Calculated properties

Hf3CrAl2C2 (#156), at the lattice parameters of Ti3CrAl2C2 by r²SCAN => ⟨d_NN⟩ 2.246 angstrom, average distance from the Hf site to its 3 nearest neighbors 2.166 angstrom
CuGaSi2O6 (#146), (0001) in-plane biaxial strain of +2%, no out-of-plane cell relaxation by HSE06 => ⟨d_NN⟩ 1.827 angstrom, minimum first-shell distance around Ga 1.952 angstrom, longest Ga–X distance (X = first-shell neighbor) 2.182 angstrom
Cs3Na6SbAs2O12 (I222), +3% shear strain between [010] and [001] by r²SCAN => ⟨d_NN⟩ 2.059 angstrom, minimum first-shell distance around As 1.709 angstrom, longest As–X distance (X = first-shell neighbor) 1.713 angstrom
zinc-blende cadmium(II) telluride (#216), strained +3% in shear between [001] and [110] by HSE06 => ⟨d_NN⟩ 2.833 angstrom, minimum first-shell distance around Te 2.833 angstrom, longest Te–X distance (X = first-shell neighbor) 2.851 angstrom
Mo5Cr (#12), uniaxially strained by +1% along [010], zero transverse strain by r²SCAN => ⟨d_NN⟩ 2.678 angstrom, minimum first-shell distance around Cr 2.669 angstrom, longest Cr–X distance (X = first-shell neighbor) 2.681 angstrom
CdO (Pnma), on the lattice of HgO by rev-vdW-DF2 (remark: doubtful) => ⟨d_NN⟩ 2.149 angstrom, average distance from the Cd site to its 2 nearest neighbors 2.158 angstrom
Ru7Ga3 (C2/m), on the lattice of Fe7Ga3 by r²SCAN (remark: doubtful: two programs disagree under PBEsol) => ⟨d_NN⟩ 2.489 angstrom
TaNb2W3Al2 (#5), at the lattice parameters of TaMo2W3Al2 by r²SCAN => ⟨d_NN⟩ 2.567 angstrom, average distance from the Nb site to its 14 nearest neighbors 2.908 angstrom
V3Te4 (#12), strained +4.5% in shear between [100] and [010] by PBEsol => ⟨d_NN⟩ 2.629 angstrom, minimum first-shell distance around Te 2.597 angstrom, longest Te–X distance (X = first-shell neighbor) 2.873 angstrom
HfZrAg4 (#71), at the lattice parameters of HfZrZn4 by r²SCAN => ⟨d_NN⟩ 2.615 angstrom, average distance from the Ag site to its 3 nearest neighbors 2.468 angstrom
monoclinic iron orthoniobate (#13), (001) in-plane biaxial strain of +2%, no out-of-plane cell relaxation by r²SCAN => ⟨d_NN⟩ 1.935 angstrom, minimum first-shell distance around Nb 1.894 angstrom, longest Nb–X distance (X = first-shell neighbor) 2.211 angstrom
Mn4Co8Sn3Si (#166), at the lattice parameters of Mn4Co8Ge3Si by r²SCAN => ⟨d_NN⟩ 2.381 angstrom, average distance from the Sn site to its 8 nearest neighbors 2.473 angstrom
Rh3Ni (#166), at the lattice parameters of Co3Ni by PBEsol => ⟨d_NN⟩ 2.397 angstrom, average distance from the Rh site to its 12 nearest neighbors 2.460 angstrom
TiMnCo4 (#216), (001) in-plane biaxial strain of +3%, no out-of-plane cell relaxation by PBEsol => ⟨d_NN⟩ 2.466 angstrom, minimum first-shell distance around Co 2.338 angstrom, longest Co–X distance (X = first-shell neighbor) 2.384 angstrom
Zn5In2Se8 (#119), at the lattice parameters of Zn5In2S8 by HSE06 => ⟨d_NN⟩ 2.390 angstrom, mean first-shell distance ⟨R⟩ for the Se site 2.432 angstrom
VW8 (#139), strained +3.6% in shear between [100] and [001] by r²SCAN => ⟨d_NN⟩ 2.685 angstrom, minimum first-shell distance around V 2.681 angstrom, longest V–X distance (X = first-shell neighbor) 2.749 angstrom
SnTiMoS6 (#156), at the lattice parameters of SnZrMoS6 by r2SCAN+rVV10 => ⟨d_NN⟩ 2.490 angstrom, average distance from the Ti site to its 6 nearest neighbors 2.453 angstrom
CdPbAs2 (#40), at the lattice parameters of CdSnAs2 by r²SCAN => ⟨d_NN⟩ 2.612 angstrom, average distance from the Pb site to its 4 nearest neighbors 2.704 angstrom
CrGeAl2 (#139), strained +3.6% in shear between [100] and [001] by PBEsol => ⟨d_NN⟩ 2.645 angstrom, minimum first-shell distance around Al 2.639 angstrom, longest Al–X distance (X = first-shell neighbor) 2.820 angstrom
Mn5Ga (Cmmm), +1% biaxial strain in the (001) plane, other dimensions held by PBEsol => ⟨d_NN⟩ 2.389 angstrom, minimum first-shell distance around Ga 2.523 angstrom, longest Ga–X distance (X = first-shell neighbor) 2.975 angstrom
SbAs3Te6 (P21/m), +3.6% biaxial strain in the (001) plane, other dimensions held by HSE06 => ⟨d_NN⟩ 2.716 angstrom, minimum first-shell distance around Te 2.590 angstrom, longest Te–X distance (X = first-shell neighbor) 3.649 angstrom
Pt5Ti2Al7 (#65), at the lattice parameters of Pt5Cu2Al7 by r²SCAN => ⟨d_NN⟩ 2.623 angstrom, average distance from the Ti site to its 12 nearest neighbors 2.736 angstrom
Ga5NP2As2 (#160), at the lattice parameters of Al5NP2As2 by r²SCAN => ⟨d_NN⟩ 2.256 angstrom, mean first-shell distance ⟨R⟩ for the Ga site 2.314 angstrom
CdZn4Se3Te2 (#8), (001) in-plane biaxial strain of +1.6%, no out-of-plane cell relaxation by HSE06 => ⟨d_NN⟩ 2.559 angstrom, minimum first-shell distance around Se 2.506 angstrom, longest Se–X distance (X = first-shell neighbor) 2.664 angstrom
hcp argon (#194) by HSE06+D3 (remark: doubtful: two programs disagree under rVV10) => ⟨d_NN⟩ 3.949 angstrom, a-axis lattice constant 3.949 angstrom, lattice constant c 6.455 angstrom, average distance from the Ar site to its 12 nearest neighbors 3.950 angstrom; vs measured: a = 3.76, c = 6.141 Å (β, hP2, below 83.8 K)
Ti3NbCu2 (#123), (100) in-plane biaxial strain of +2.4%, no out-of-plane cell relaxation by PBEsol => ⟨d_NN⟩ 2.716 angstrom, minimum first-shell distance around Ti 2.680 angstrom, longest Ti–X distance (X = first-shell neighbor) 3.235 angstrom
BaSnV2O8 (#164), at the lattice parameters of BaTiV2O8 by r²SCAN => ⟨d_NN⟩ 1.806 angstrom, average distance from the Sn site to its 6 nearest neighbors 2.016 angstrom
MnRh2Se4 (#12), at the lattice parameters of CoRh2Se4 by r²SCAN => ⟨d_NN⟩ 2.493 angstrom, average distance from the Mn site to its 8 nearest neighbors 2.640 angstrom
güggenite (MgCu2O3), strained +4.5% in shear between [001] and [010] by r²SCAN => ⟨d_NN⟩ 1.934 angstrom, minimum first-shell distance around Cu 1.897 angstrom, longest Cu–X distance (X = first-shell neighbor) 2.022 angstrom
Y4CdAuZn2 (#25), (100) in-plane biaxial strain of +2.25%, no out-of-plane cell relaxation by r²SCAN => ⟨d_NN⟩ 3.124 angstrom, minimum first-shell distance around Au 3.128 angstrom, longest Au–X distance (X = first-shell neighbor) 3.177 angstrom
NaBaZnBi (#216), at the lattice parameters of NaBaHgBi by HSE06 => ⟨d_NN⟩ 3.532 angstrom, average distance from the Zn site to its 8 nearest neighbors 3.532 angstrom
TaTiCo3Cu (#160), uniaxially strained by +2.4% along [0001], zero transverse strain by r²SCAN => ⟨d_NN⟩ 2.498 angstrom, minimum first-shell distance around Co 2.369 angstrom, longest Co–X distance (X = first-shell neighbor) 2.385 angstrom